First-principles data

Compound, Space group, System, Method, Remark, Result
Cu2GaO4Sc, No. 164, "neutral missing Ga atom (v_Ga), relative to the pure elements, supercell of 32 atoms", DFT (PBE), -, defect formation enthalpy ΔHf 6.15 eV
ordered ZnSe0.2Te0.8, No. 82, "(100) facet, d_slab = 18.9 Å", DFT (PBEsol), -, surface energy per unit area 0.63 J m⁻²
Co2Fe, No. 164, "(0001) facet, d_slab = 12.1 Å", DFT (PBE), -, workfunction 4.85 eV
ordered ZrSTe0.75Se0.25, -, free-standing 2D crystal, DFT (PBEsol), -, mean distance to the closest neighbouring atom 2.636 Å; geometric thickness (center to center of the outermost atoms) 3.283 Å; lattice constant a 7.464 Å; mean nearest-neighbour (NN) distance of selenium for a coordination number of 3 2.682 Å; mean nearest-neighbour (NN) distance of tellurium for a coordination number of 3 2.909 Å
ordered Hf0.5Ti0.5O2, No. 18, "(010) facet, d_slab = 10.2 Å", DFT (PBEsol), -, calculated minimum direct band gap 2.930 eV
AlAs3In2, No. 119, "(100) facet, d_slab = 6.4 Å", PET-MAD-S 1.6 (machine-learned potential), -, surface energy per unit area 0.71 J m⁻²
ordered Ga0.6Al0.4P0.4As0.6, No. 44, "(100) facet, d_slab = 4.0 Å", HSE06@PBE, -, conduction band minimum below the vacuum level 3.42 eV
ordered Ge0.5SiSn0.5C, No. 119, "substitutional Bi impurity at the Ge site (Bi_Ge), sublattice concentration 1/5", rSCAN, doubtful: it includes the strain energy of another functional's geometry, substitutional energy 2.59 eV